DFT results

Formula	Symmetry	Case	Method	Remark	Result
gas-phase reaction Zn(OMe)2 + HF → ZnF(OMe) + MeOH	-	-	ωB97M(2)//PBE0-D3(BJ)	not checked against measurements; the saddle lies below the separated products; the reactants first form a complex; the barrier from the reactants' complex may be much higher	activation enthalpy at 298 K (one step, from separated reactants) -46.5 kJ/mol
homogeneous gas reaction in which GaF3 and SiH2Cl2 swap ligands to yield GaHF2 and SiHCl2F	-	-	ωB97M-V//ωB97X-D3(BJ)	not checked against measurements	reaction enthalpy at 298 K -94.9 kJ/mol; Gibbs energy of reaction at 100 °C and 1 bar -98.6 kJ/mol; Gibbs energy of reaction at 200 °C and 1 bar -99.7 kJ/mol; Gibbs energy of reaction at 300 °C and 1 bar -100.8 kJ/mol; Gibbs energy of reaction at 400 °C and 1 bar -101.9 kJ/mol
amorphous multicomponent oxide with In, Ga and Zn cations in a mole ratio of 1:2:1	-	In atom (with a share of the trapped electrons; neighbours O at 2.07, 2.11, 2.20, 2.23 and 2.32 Å; nearest metal In at 2.76 Å; 2.04 Å from the defect) at an O vacancy (charge 0; the missing O was bonded to 3 In; nearest metals In at 1.8 Å, In at 2.0 Å, In at 2.6 Å, Ga at 3.4 Å and Ga at 4.0 Å)	r2SCAN ΔSCF	not checked against measurements; a learned potential made the glass; includes a lasting rearrangement of the glass	core-level In 3d binding-energy shift (relative to its element's mean in the defect-free film) -0.93 eV
the aqueous cleavage of the Si-N bond of SiF3-N(SiH3)2 (a cluster model of silicon nitride) by OH⁻	-	3 further explicit waters, etchant at 1 mol/L, an alternative to the lowest path found, associative path	LC-ωPBE-D3(BJ)/SMD//B3LYP-D4	this method missed its lab check; rough, as a constrained structure stands in for a saddle; ωB97M-V's Si-N barriers are far below those from measured etch rates	Gibbs energy barrier at 25 °C (largest rise from the reactants or any minimum reached first) 80.5 kJ/mol
amorphous indium-gallium oxide (3:1 In:Ga)	-	O atom (bonded to 3 In and 1 Ga; 3.70 Å from the defect) at an O vacancy (charge 0; the missing O was bonded to 4 In; nearest metals In at 1.8 Å, In at 2.2 Å, In at 2.3 Å, In at 2.4 Å and Ga at 3.6 Å)	DFT-r2SCAN	such values missed their lab check; a learned potential made the glass	quadrupole coupling C_Q of ¹⁷O 2.66 MHz; field-gradient asymmetry η 0.49
cleavage of the Si–H bond in the Si(OSiH3)3–H cluster model of native silicon oxide by NH2O⁻ in aqueous solution	-	3 further explicit waters, etchant at 1 mol/L, associative path	ωB97M-V/SMD//B3LYP-D4	this method missed its lab check	Gibbs energy of the reactant complex relative to the separated reactants (25 °C) 35.3 kJ/mol; Gibbs energy of the first intermediate relative to the separated reactants (adduct, 25 °C) -14.3 kJ/mol; Gibbs energy of the second transition state relative to the separated reactants (Si-O forms and H transfer, 25 °C) 30.0 kJ/mol; Gibbs energy of the second intermediate relative to the separated reactants (adduct, 25 °C) 15.9 kJ/mol; Gibbs energy of the third transition state relative to the separated reactants (Si-H breaks and H transfer, 25 °C) 40.9 kJ/mol; Gibbs energy of the product complex relative to the separated reactants (25 °C) -94.1 kJ/mol
amorphous InGaZnO4 generated with a cooling rate of 270 K/ps	-	O atom (bonded to 1 Ga and 3 Zn at 1.87 to 2.12 Å), defect-free, quenched sample 3	r2SCAN with semicore states	such values missed their lab check; a learned potential made the glass	quadrupole coupling C_Q of ¹⁷O 2.03 MHz
the reaction CF2C(O)CC(CF)O* → CF2C(O)CCO* + CF* on Cu(111)	-	-	rev-vdW-DF2	-	C-C distance in the transition state (breaking bond) 2.13 Å; magnitude of the transition state's imaginary frequency (rigid slab) 312 cm-1; net Bader charge on the adsorbate in the transition state -1.58 e; zero-point correction to the forward barrier -0.09 eV
otherwise H-covered Si(001)-2×1	-	reaction H* + Cl* → HCl(g) (recombinative desorption) at neighbouring atoms of two dimers in one row (Si-H and Ge-Cl), 2.36 nm² cell	rev-vdW-DF2//r2SCAN+rVV10	not checked against measurements	reaction energy (to the separated products) 2.59 eV; reaction energy (to the adsorbed products, before desorption) 2.38 eV; desorption energy of the gaseous product 0.21 eV
gas-phase dipolar dissociation e⁻ + SnCl2(NH3) → SnCl2⁻ + NH3⁺ + e⁻	-	-	CCSD(T)//ωB97X-D3(BJ)	not checked against measurements	thermochemical threshold energy at 0 K 9.45 eV
(110) surface of niobium carrying 0.8 F per nm² on the terrace	-	etch step *NbOF + *F → NbOF2(g) (the Nb is an adatom, and takes F from the terrace), 1.23 nm² cell	rev-vdW-DF2//r2SCAN+rVV10	not checked against measurements; a higher saddle may lie on the way	activation barrier 0.61 eV; reverse barrier (from the adsorbed products) 0.09 eV
neutral Rh atom interacting with a neutral Xe atom in vacuum	-	lowest electronic state found, relative to the separate atoms	scalar-relativistic LDA	not checked against measurements	interaction energy (2.4 Å apart) -1.188 eV; interaction energy (2.6 Å apart) -1.136 eV
Pca2₁ ZrO2 with Ca on 3.12% and Mo on 3.12% of the cation sites	-	stress-free, one quasi-random Zr30CaMoO64 cell, lowest unconstrained path found for polarization reversal in 32 formula units	HSE06 on r2SCAN+rVV10 geometries	not checked against measurements	switching barrier 11.8 meV per formula unit
gaseous ReOF5⁺	-	doublet, cation of: pentafluorooxorhenium	ωB97X-D3(BJ)	-	largest F-Re-O angle 180 degrees
orthorhombic Ni2BaP4	-	r2SCAN structure, axes a < b < c	PBEsol + Boltzmann transport with a constant mean free path	the same calculation in r2SCAN missed its lab check	ordinary weak-field Hall coefficient at 295 K (negative if electron-like) (field along a) 3.01 ×10⁻¹⁰ m³/C; ordinary weak-field Hall coefficient at 295 K (negative if electron-like) (field along b) 6.56 ×10⁻¹⁰ m³/C; ordinary weak-field Hall coefficient at 295 K (negative if electron-like) (field along c) 1.76 ×10⁻¹⁰ m³/C; ordinary weak-field Hall coefficient at 295 K (negative if electron-like) (averaged over directions) 3.78 ×10⁻¹⁰ m³/C
L12 InMg3	Pm-3m	-	DFT-PBEsol	not checked against measurements	Fermi surface area summed over both spins 33.9 Å⁻²; mean Fermi velocity 11.8 ×10⁵ m/s; density of states at the Fermi level 0.407 states/(eV atom)